r²SCAN gives boron volume diffusion in crystalline fcc copper (remark: this method missed its lab check) an energy difference between substitutional B and the most stable state of B there of 0.14 eV and a relative stability of the B interstitial (energy above the lowest-energy B state there) of 0.00 eV.